1. Co2Pt8ZnCd (I4/mmm, no. 139), at 15 GPa: DFT (PBEsol) DOS within ~0.4 eV of E_F 0.795 states/eV per atom, DOS spin polarization near E_F -22.22 %, largest local magnetic moment (spin contribution) 1.918 μ_B
2. ZnSi (Pnma): hybrid DFT (HSE06) DOS within ~0.4 eV of E_F 0.203 states/eV per atom
3. Nb3CuAu2Zn6 (Cmmm, no. 65), -1.2% strain applied along the [010] axis: DFT (r2SCAN) DOS within ~0.4 eV of E_F 0.379 states/eV per atom, E_strain 0.433 meV per atom, tension-positive uniaxial stress -0.860 GPa
4. NiPtPd8Bi2 (C2/m, no. 12), at 3 GPa: hybrid DFT (HSE06) DOS within ~0.4 eV of E_F 0.498 states/eV per atom
5. Fe9ZnCd2 (Cmmm, no. 65): DFT (PBEsol) (remark: doubtful) DOS within ~0.4 eV of E_F 1.097 states/eV per atom, DOS spin polarization near E_F 1.46 %, largest local magnetic moment (spin contribution) 1.924 μ_B
6. Ba3GaO (Pm-3m, no. 221): WC DOS within ~0.4 eV of E_F 0.783 states/eV per atom, highest Γ-point phonon frequency of the simulation cell 297.7 cm-1
7. Ti3Sn2S5Se5 (P3m1), at 6 GPa: DFT (LDA) DOS within ~0.4 eV of E_F 0.286 states/eV per atom
8. CrPdFeNi3 (R3m, no. 160): DFT (PBEsol) (remark: not the ground state) DOS within ~0.4 eV of E_F 1.478 states/eV per atom, DOS spin polarization near E_F 19.21 %, G_H 82.19 GPa, VRH-averaged elastic modulus E 214.0 GPa, highest Γ-point phonon frequency of the simulation cell 416.1 cm-1, largest local magnetic moment (spin contribution) 2.732 μ_B
9. Ni2Ga2Si (C2/m, no. 12): DFT (PBEsol) DOS within ~0.4 eV of E_F 0.279 states/eV per atom, highest Γ-point phonon frequency of the simulation cell 378.8 cm-1
10. HfVGa (P4/nmm, no. 129): DFT (r2SCAN) DOS within ~0.4 eV of E_F 0.779 states/eV per atom
11. LaZnAl2Ge (Fmm2, no. 42): DFT (PBEsol) DOS within ~0.4 eV of E_F 0.456 states/eV per atom, highest Γ-point phonon frequency of the simulation cell 311.1 cm-1
12. MgRh6Si4 (P-6m2, no. 187): DFT (r2SCAN) DOS within ~0.4 eV of E_F 0.350 states/eV per atom